HSE06-D3(BJ) on r2SCAN+rVV10 geometries gives antiparallel bilayer PtSe2 sliding from AbC AcB to AbC BaC stacking (under -2% biaxial strain, stacking listed bottom to top, anions in uppercase) (remark: not checked against measurements) a change in electrostatic potential difference across the slab (vacuum above minus vacuum below) of -151.5 mV and a switchable 2D polarization (half the absolute change in out-of-plane dipole moment per unit area) of 0.671 pC/m.
B2GP-PLYP-D3(BJ)//ωB97X-D3(BJ) gives the gas-phase dissociation Hf(OMe)4(OH2) → Hf(OMe)4 + H2O (remark: not checked against measurements) a bond dissociation energy D_0 of 0.42 eV.
optB88-vdW//rev-vdW-DF2 gives Ru(acac)2(CO)2 adsorbed on Ru(10-15) (acac: acetylacetonate) (remark: the same calculation in rev-vdW-DF2 missed its lab check on binding energies; some starts fell apart, so it may be short-lived) a harmonic-oscillator adsorption free energy at 10 Pa, 200 °C of -1.74 eV, a harmonic-oscillator adsorption free energy at 10 Pa, 300 °C of -1.38 eV and a harmonic-oscillator adsorption free energy at 10 Pa, 400 °C of -1.03 eV.
r2SCAN + dilute-defect thermodynamics with r2SCAN vibrations predicts that Si vacancy in NbSi2 (P6222) (remark: this method missed its lab check on diffusion in compounds) has a base-10 logarithm of the equilibrium number of defects per lattice site at 400 °C in the stoichiometric compound of -17.2, a log10 of the equilibrium defect concentration per lattice site at 400 °C with 0.2 at.% excess Nb of -9.9 and a log10 of the equilibrium defect concentration per lattice site at 400 °C with 0.2 at.% excess Si of -24.1.
HSE06 ΔSCF on r2SCAN+rVV10 geometries gives a surface Ge atom (bonded to 2 Si and Ge, and to O of the adsorbate; 3.0 Å below the adsorbate-free surface's top heavy atom) beside reacted MoO2Cl2 (split into Cl2MoO (on Ge and H) and O (on Ge and Si)) on OH/H-terminated Si0.5Ge0.5(100) (OH on Si and H on Ge of each dimer, alternating sides along the row) (adsorbate coverage of 0.82 per nm²) (remark: its lab check passed, but had no case like this; one random arrangement of the alloy; a 3p hole stands in for the 3d one; other products may be lower) a BE(Ge 3d5/2) relative to E_vac of the surface prior to adsorption (single-line experimental calibration) of 34.24 eV and a germanium 3d5/2 core-electron binding energy shift (ΔCEBE) from the same level in the substrate of 0.81 eV.
PBEsol ΔSCF on r2SCAN+rVV10 geometries gives an S atom (in SH; bonded to H, and to Hf of the surface) of reacted H2S (split into SH (on Hf) and H (on O)) on bare monoclinic HfO2(-111) (coverage 0.76 per nm²) (remark: not checked against measurements; other products may be lower) a S 2p3/2 chemical shift referenced to the sulfur atom bonded to 2 H in the free H2S molecule of -3.35 eV.
r2SCAN-D4//ωB97X-D3(BJ) predicts that the gas-phase dissociative electron attachment e⁻ + InMeF2 → InF2 + CH3⁻ (remark: not checked against measurements) has a 0 K thermochemical limit for the reaction of 2.57 eV.
a mean-field microkinetic model on rev-vdW-DF2 (worse than guessing on published processes) predicts that thermal ALD of MoSi2 on Si-terminated tetragonal MoSi2(112) from Mo(N(CH3)2)4, then Si3H8 (doses: 10 Pa for 2 s then 100 Pa for 10 s, with 5 s purges) (remark: this model missed its lab check; growth from the precursor alone may be false; the model has no sink for the precursor's carbon, so any that stays limits growth; saturation is unsure, as dense layers rebuild the surface; unlimited, CVD-like growth from an endless supply of gas, with solid Si3N4 favoured) has a net number of Mo atoms deposited per unit area per cycle at 200 °C of 2.4 atoms/nm² and a net number of Si atoms deposited per unit area per cycle at 200 °C of 4.7 atoms/nm².